First-principles data

r2SCAN predicts that N migration by the interstitial mechanism in HfO2 in Pca21 (path: the lowest for long-range travel along one line, charge -3) (remark: depends on the cell's size; a rival form or path lies close; it may have changed its form; not checked against measurements) has a migration barrier at -2% biaxial strain in the (001) plane of 1.159 eV.
RPBE at r²SCAN's lattice predicts that an interstitial H atom in cubic scandium sesquioxide in Ia-3 (charge +1, C1 symmetry, local vibrational mode: the 3rd highest of 3, a bend or wag of H across its bond to O) has a harmonic wavenumber of 880 cm-1.
PBE0-D3(BJ)//ωB97X-D3(BJ) gives the gas-phase dissociative ionization e⁻ + Zn(CF3)2 → Zn(CF3) + CF3⁺ + 2 e⁻ (remark: not checked against measurements) a thermochemical threshold energy at 0 K of 11.93 eV.
rev-vdW-DF2 predicts that the reaction TiCpCl3* + H* → TiCpCl2* + HCl* on Si-terminated C49-TiSi2(021) (axes a < c < b) (remark: this method puts whole depositions too far uphill; the surface itself rearranges) has a reaction energy (each species adsorbed separately) of -0.28 eV.
r²SCAN+rVV10 predicts that AlN (wurtzite), Sc content 33.3% of all cation sites, Sc in alternate (0001) layers only (fully relaxed Al<sub>32</sub>Sc<sub>16</sub>N<sub>48</sub> supercell) (remark: this method missed its lab check) has an electromechanical coupling kt² of 13.7 %.
B3LYP-D4/C-PCM predicts that F⁻-induced Si–O bond scission in Si(OSiH<sub>3</sub>)(CH<sub>3</sub>)<sub>2</sub>–OSiH<sub>3</sub> (low-k SiCOH cluster model) in aqueous solution (3 more waters included explicitly, 1 mol dm⁻³ etchant, proceeds directly with no adduct) (remark: this method missed its lab check; a lower path may exist) has a Gibbs energy rise at 25 °C (between the two points that set ωB97M-V's barrier) of 132.8 kJ/mol.
PBEsol on r²SCAN+rVV10 geometries gives NH/TiN(111) (1 ML, bulk-continuation N sites) (remark: an idealized termination) a work function of 2.5 eV.
r²SCAN with a full core hole gives an O atom (neighbours Ga at 1.89 Å (which has 3 O), Zn at 1.98 Å (4 O), Zn at 2.06 Å (5 O), Zn at 2.08 Å (5 O); 2.72 Å from the defect) at an O vacancy (charge 0; the missing O was bonded to 3 Ga; nearest metals Ga at 1.4 Å, Ga at 1.6 Å, Ga at 3.3 Å, Zn at 3.3 Å and Zn at 3.3 Å) in a-In–Ga–Zn–O with cation ratio In:Ga:Zn = 1:3:2 (remark: such values missed their lab check; a learned potential made the glass) a shift of the onset of the O K-edge absorption (relative to the same atom without the defect) of -0.30 eV and a shift of the centroid of the O K-edge absorption (relative to the same atom without the defect) of 0.14 eV.
r²SCAN+rVV10 predicts that a surface Si atom (bonded to 3 Si, and to O of the adsorbate; level with the adsorbate-free surface's top heavy atom) beside reacted MeCHO (turned into C2H5O (with H from the slab, on Si)) on Si(100)-(2×1), with one H on each dimer atom (coverage 0.85 per nm²) (remark: other products may be lower) has a shortest bond length Si-Si of 2.37 Å, a longest bond length Si-Si of 2.40 Å and a bond length Si-O (to the adsorbate) of 1.65 Å.
rev-vdW-DF2 on r²SCAN+rVV10 geometries predicts that the reaction Ta-O + HF → Ta-F + H-O of one molecule with one Ta-O bond in Ta<sub>2</sub>O<sub>5</sub> in non-crystalline form (3 typical bonds, averaged) (remark: the same calculation in r2SCAN+rVV10 missed its lab check on reaction energies; a learned potential made the glass; the search is unsure in glasses with a metal; many such bonds gave no path; at some sites the attacked bond doesn't fully break) has a reaction energy (from the free gas and the empty glass, negative if favourable) of 0.41 eV.
B2GP-PLYP-D3(BJ)//ωB97X-D3(BJ) predicts that the gas-phase dissociative electron attachment e⁻ + IrCp(CO)(PMe3) → Ir(CO)(PMe3)⁻ + Cp (remark: not checked against measurements) has a thermochemical threshold energy at 0 K of 3.05 eV.
r²SCAN+rVV10 gives EtOH adsorbed on diamond(100)-(2×1), with one H on each dimer atom (coverage 0.99 per nm², intact) a net Bader charge on the adsorbate of -0.01 e and a vacuum level shift on adsorption of -0.04 eV.
scalar-relativistic r²SCAN gives a free pair of neutral argon and gold atoms (lowest state found, referenced to the free atoms) (remark: not checked against measurements) an interaction energy (0.7 Å apart) of 655.7 eV, an interaction energy (0.8 Å apart) of 392.2 eV, an interaction energy (0.9 Å apart) of 239.7 eV, an interaction energy (1 Å apart) of 150.8 eV, an interaction energy (1.1 Å apart) of 97.19 eV and an interaction energy (1.2 Å apart) of 63.53 eV.
r²SCAN+rVV10 predicts that polar orthorhombic (Pca21) HfO2 with In on 6.25% of the cation sites and Nb on 6.25% of the cation sites (stress-free, one quasi-random Hf28In2Nb2O64 cell) (remark: not checked against measurements) has a mean optical permittivity of 4.84.
r2SCAN gives an Au substitutional on Al in L12 scandium trialuminide (remark: not checked against measurements) a relaxation volume of 0.9 Å³, a slope of the formation energy with tensile biaxial strain in the (001) plane (minimum over orientations) of -30 meV/%, a slope of the formation energy with tensile biaxial strain in the (001) plane (maximum over orientations) of 3 meV/%, a slope of the formation energy with tensile strain under uniaxial stress along [100] (minimum over orientations) of -13 meV/% and a slope of the formation energy with tensile strain under uniaxial stress along [100] (maximum over orientations) of 15 meV/%.
r²SCAN with semicore states gives an O atom (bonded to 3 In at 2.02 to 2.09 Å) in a-In–Ga–Zn–O with cation ratio In:Ga:Zn = 10:1:1 (undefected host, quenched structure no. 4) (remark: such values missed their lab check; a learned potential made the glass) a quadrupole coupling C_Q of ¹⁷O of 4.83 MHz.
LDA gives gallium-doped wurtzite AlN (83.3% of cation sites) (zero pressure, single Ga<sub>40</sub>Al<sub>8</sub>N<sub>48</sub> SQS realization, uniform (no nucleation or domain walls) switching through the layered hexagonal structure) (remark: not checked against measurements) a switching barrier of 454.1 meV per formula unit and an energy of the reversed state relative to the start, with the dopants left in place of 0.0 meV per formula unit.
PBEsol gives the band of the O-H stretch of OH bonded to Hf (the lower in wavenumber of 2 such; one mode per cell) at the reacting site after the step Hf-O-H* + SiCl4 → Hf-O-SiCl3* + HCl (earlier: HfCl4 binds at O-H and loses Cl as HCl, then H2O replaces the grafted group's Cl with OH, releasing HCl (three times)) on α-cristobalite SiO2(101) with 4.9 single silanols per nm² (1.6 nm² cell) (remark: not checked against measurements; a dipole slope is far from the other methods'; the product may have lower forms; rough, from few k-points) an infrared intensity (per cell, summed over both in-plane directions) of 45 km/mol.
HSE06 (partly with r²SCAN force constants) + T-matrix and Boltzmann transport gives As on N's site in beta-Si3N4 in P63/m (6h N site, charge +2, As relaxed off the site, like an interstitial beside a vacancy, no free-carrier scattering, 1e20 defects/cm³, 300 K, relaxation-time approximation) (remark: the same calculation in r2SCAN missed its lab check on dopants that give free carriers; the defect's scattering is probably a little low; this method makes the pure crystal's conductivity far too high) a phonon frequency (below which 50% of the heat is carried) of 2.6 THz and a phonon mean free path (below which 50% of the heat is carried) of 250 nm.
scalar-relativistic LDA gives a free pair of neutral magnesium and manganese atoms (lowest state found, referenced to the free atoms) (remark: not checked against measurements) an interaction energy (0.45 Å apart) of 836.8 eV, an interaction energy (0.5 Å apart) of 611.6 eV, an interaction energy (0.6 Å apart) of 352.9 eV, an interaction energy (0.7 Å apart) of 221.0 eV, an interaction energy (0.8 Å apart) of 143.3 eV and an interaction energy (0.9 Å apart) of 92.04 eV.
HSE06 ΔSCF on r²SCAN geometries predicts that an In atom (with a share of the trapped electrons; neighbours O at 2.06, 2.13 and 2.32 Å; nearest metal In at 2.83 Å; 2.84 Å from the defect) at interstitial H (charge -1; as a hydroxyl; nearest metals Ga at 2.4 Å, Zn at 2.4 Å, Ga at 2.6 Å, In at 2.8 Å and Zn at 2.9 Å) in a-In–Ga–Zn–O with cation ratio In:Ga:Zn = 2:2:1 (remark: not checked against measurements; a learned potential made the glass; it may ionize in a larger cell; metals trap two of the electrons, and in HSE06 such forms are almost never as stable as charge +1; without the cell's charged background, about 0.2 eV higher per unit of positive charge) has a core-level In 3d binding-energy shift (relative to its element's mean in the defect-free film) of -0.58 eV.
r2SCAN predicts that V_O with 2 added H near the a-HfO<sub>2</sub>/a-InGaZn<sub>4</sub>O<sub>7</sub> interface (0.9 Å deep in a-InGaZn<sub>4</sub>O<sub>7</sub>, measured from interface 2) (remark: one site in one model; a nearby site is lower; a lower state of another sort isn't counted; a lower structure may be missing; includes a wider rearrangement of the stack; not checked against measurements) has a binding energy (positive if bound) relative to 2 free H atoms (charge +2 before and after) of 7.99 eV.
RPBE on r²SCAN+rVV10 geometries predicts that one Ru atom on unsupported monolayer h-BN with one missing B atom (remark: the same calculation in r2SCAN+rVV10 missed its lab check) has a binding energy (at its deepest site, against the free atom, positive if bound) of 8.38 eV, an energy relative to the free atom (at the transition state for passing through) of -6.20 eV, an energy relative to an adatom on the pristine sheet (at its deepest site) of -8.03 eV and an energy relative to an adatom on the pristine sheet (at the transition state for passing through) of -5.85 eV.
rev-vdW-DF2 gives the elementary step CH<sub>3</sub>CO* + * → CH<sub>3</sub>C* + O* on Mo(111) (remark: not checked against measurements) a reaction energy (each species adsorbed separately) of -1.35 eV.
transition-state theory on optB88-vdW//r²SCAN+rVV10 predicts that the reaction C2H3O2* + H2O → AcOH + OH* at a full inhibitor layer of acetic acid (bound by AcOH + OH* → C2H3O2* + H2O; 5.4 per nm²) on amorphous Al<sub>2</sub>O<sub>3</sub> with 7.2 OH/nm² (in-plane cell area 1.11 nm², pressure of the gas 10 Pa) (remark: r2SCAN+rVV10 missed its lab check on layers' densities and losses; a higher saddle may lie on the way; one patch of a glass that a learned potential made; the slab has a lower form; the top comes before the co-reactant splits; with estimated vibrations) has a Arrhenius activation energy of the reaction from the adsorbed state (250 °C) of 1.37 eV, a log10 of the rate constant of the reaction from the adsorbed state in s⁻¹ (250 °C) of -0.1, a log10 of the reverse rate constant in s⁻¹ (250 °C) of 12.7 and a log10 of the reaction probability per collision (250 °C) of -9.2.
optB88-vdW//rev-vdW-DF2 gives CH<sub>3</sub>N* → CH<sub>2</sub>N* + H* on the Al-terminated Al<sub>3</sub>Ti(110) surface (remark: not checked against measurements) a reaction energy (each species adsorbed separately) of 0.59 eV.
HSE06 on r²SCAN geometries predicts that a Zn atom (bonded to 4 O and 1 H; to 5 O without the defect; 1.98 Å from the defect) at an O vacancy holding one H (charge -1; as H on metal; the missing O was bonded to 1 In and 2 Zn; nearest metals Zn at 1.8 Å, Zn at 2.0 Å, In at 2.2 Å, In at 3.2 Å and Zn at 3.3 Å) in non-crystalline In-Zn oxide of metal composition In:Zn = 1:2 (remark: such values missed their lab check; a learned potential made the glass; it may ionize in a larger cell; metals trap two of the electrons, and in HSE06 such forms are almost never as stable as charge +1) has a quadrupole coupling C_Q of ⁶⁷Zn of -10.2 MHz.
RPBE//rev-vdW-DF2 predicts that the reaction (CH3)2NNH2* + O* → CH3N(CH2)NH2* + OH* on W(110) (remark: not checked against measurements) has a reaction energy (each species adsorbed separately) of 0.60 eV.
scalar-relativistic r²SCAN gives a free pair of neutral cesium and bismuth atoms (lowest unrestricted SCF solution located) an expectation value of S² (0.4 Å apart) of 0.00, an expectation value of S² (0.45 Å apart) of 0.00, an expectation value of S² (0.5 Å apart) of 0.00, an expectation value of S² (0.6 Å apart) of 0.00, an expectation value of S² (0.7 Å apart) of 1.00 and an expectation value of S² (0.8 Å apart) of 2.01.
PBEsol on r²SCAN+rVV10 geometries predicts that a substrate-free HfO<sub>2</sub> film with a thickness of 6 cation layers, cut parallel to the (001) plane of the polar Pca21 crystal (polar axis c, 1×2 cell, with 2 × (OH⁻ added on the positive face and H⁺ added on the negative face), doped with 1 Zr for Hf per 52 Å² cell, dopants in the middle layers) (remark: not checked against measurements) has a solution energy (taking up monoclinic ZrO2 and giving off monoclinic HfO2) of -0.017 eV per Zr.
HSE06 on r²SCAN geometries predicts that an O atom (bonded to 2 In, 1 Ga and 1 Zn; 3.62 Å from the defect) at an O vacancy holding two H (charge 0; as two H on metals; the missing O was bonded to 2 In, 1 Ga and 1 Zn; nearest metals In at 1.8 Å, Ga at 2.1 Å, Zn at 2.4 Å, In at 2.4 Å and In at 3.4 Å) in a-In–Ga–Zn–O with cation ratio In:Ga:Zn = 2:3:1 (remark: such values missed their lab check; a learned potential made the glass) has a quadrupole coupling C_Q of ¹⁷O of 3.24 MHz.
B2GP-PLYP-D3(BJ)//ωB97X-D3(BJ) gives the gas-phase ion-pair formation e⁻ + Hdmae → NMe2⁻ + CH2CH2OH⁺ (rearranged) + e⁻ (parent molecule: 2-dimethylaminoethanol) (remark: not checked against measurements) a thermochemical threshold energy at 0 K of 9.22 eV.